[DFT-LDA] Fe2PtPd intermetallic (space group P4/mmm): theoretical VBM–CBM gap = 0.00 eV
[DFT (PBEsol)] calcite-type manganous carbonate: theoretical VBM–CBM gap = 2.08 eV
[PBE+D3] In2GaAlO6 (space group Cm): theoretical VBM–CBM gap = 1.96 eV
[r2SCAN meta-GGA] ordered Si0.125Ge0.875 (space group P-43m), biaxially strained by +0.8% in the (111) plane: theoretical VBM–CBM gap = 0.28 eV
[DFT (PBEsol)] In2AlP2As (space group I-4m2), cell parameters taken from In2GaP2As: theoretical VBM–CBM gap = 0.85 eV
[HSE06@PBE] Hg4SnGeSe8 (space group C2), +1.2% uniaxial strain along [010]: theoretical VBM–CBM gap = 0.99 eV
[TPSS] romarchite (tin(II) oxide), biaxially strained by -1.5% in the (001) plane: theoretical VBM–CBM gap = 0.00 eV [observed: unstrained SnO (P4/nmm): band gap 0.7 eV (indirect, optical absorption)]
[B3LYP+D3(BJ)-ATM] ordered Mg0.6Zn0.4O (space group R-3m), biaxially strained by -4.5% in the (0001) plane: theoretical VBM–CBM gap = 4.59 eV
[RPBE] PdNiSi2 (palladium nickel silicide) (space group P4mm): theoretical VBM–CBM gap = 0.00 eV
[r2SCAN+D3(BJ)] phosphorus(III) iodide (space group R-3), uniaxial strain ∥ [1-100]: -1.5%, transverse dimensions constant: theoretical VBM–CBM gap = 2.12 eV
[HSE06@PBE] cadmium aluminum oxide (space group I-4), P = 4 GPa: theoretical VBM–CBM gap = 4.54 eV
[GLLB-SC] wurtzite aluminium arsenide (space group P63mc), biaxially strained by +3% in the (0001) plane: theoretical VBM–CBM gap = 2.27 eV [observed: unstrained AlAs (F-43m): band gap 2.2 eV (0 K)]
[DFT-LDA] In2GaAsSb2 (space group Pmn21), +2.4% axial strain in the [100] direction (remark: doubtful: so small a gap may close between the k-points): theoretical VBM–CBM gap = 0.02 eV
[GFN1-xTB (tight binding)] tungsten(IV) sulfide, 2D sheet, +2% equibiaxial in-plane strain: theoretical VBM–CBM gap = 1.68 eV
[HSEsol] HAlO2, 2D sheet (remark: doubtful: the run may have ended in a false, metastable or unconverged electronic or spin state): theoretical VBM–CBM gap = 5.81 eV
[DFT (PBE)] GeBi2SeTe3 (space group Imm2) (remark: doubtful: so small a gap may close between the k-points): theoretical VBM–CBM gap = 0.02 eV
[DFT (PBEsol)] HfSnO4 (hafnium tin oxide) (space group P-421m): theoretical VBM–CBM gap = 2.55 eV
[DFT (PBEsol)] Ag2InGe (silver indium germanide) (space group Fm-3m): theoretical VBM–CBM gap = 0.00 eV
[PBE0@PBE] P2SiWO8 (space group Pm): theoretical VBM–CBM gap = 2.97 eV
[DFT (PBE)] Y3AlO6 (space group Cm), at 4 GPa: theoretical VBM–CBM gap = 3.96 eV
[HSE06 hybrid DFT] K2TaNbO6 (space group R3m): theoretical VBM–CBM gap = 3.59 eV [observed: KTa0.5Nb0.5O3 (alloy): band gap 3.6 eV]
[HSEsol] ordered MgSe0.75Te0.25 (space group Cm), biaxially strained by +3% in the (001) plane: theoretical VBM–CBM gap = 2.81 eV
[PBE+D3(BJ)] Al2B3N5 (space group C2), biaxially strained by -1.5% in the (001) plane: theoretical VBM–CBM gap = 3.22 eV
[GLLB-SC] ordered Ge1.5Si1.5N4 (space group Imm2), biaxially strained by +2.25% in the (100) plane: theoretical VBM–CBM gap = 3.92 eV